Formula	Space group	Functional	Result
Zr3SnO8	P-1	r2SCAN	density 6.07 g/cc; formation energy ΔEcp relative to the most competing phases 41 meV per atom; cohesive energy per atom 6.82 eV/atom
Tm3Cu3Bi4	I-43d	r2SCAN	atomic volume 22.8 Å3/atom